crystal & symmetry & case & functional & remark & result \\
\hline
Ca3Ag4Al7 intermetallic & C2/m & (100) facet & r²SCAN & - & work function 3.4 eV \\
Ti3NbIr2 & P4mm & - & r²SCAN & - & formation energy -0.7 eV/atom \\
Cr5P4O16 & P-1 & - & r²SCAN+U & the magnetic order is undecided & largest atomic moment 3.10 μB; magnetisation 0.16 T; lead of parallel spins over the best other order -8 meV per magnetic atom \\
Rh2TiSi (rhodium titanium silicide) & I4/mmm & - & r²SCAN & - & bulk modulus 237 GPa \\
NaNbO3 (sodium niobium oxide) & Pnma & - & r²SCAN & - & net magnetic moment 0.0 μB/atom \\
Bi2Te3-type In2Te3 & R-3m & - & r²SCAN+rVV10 & - & shear modulus 17 GPa; Young's modulus 43 GPa \\
LiCu3Ge (lithium copper germanide) & P21/m & - & r²SCAN & - & net magnetic moment 0.0 μB/atom \\
Al2SnO5 & Pnnm & - & HSE06 & - & calculated band gap 4.4 eV \\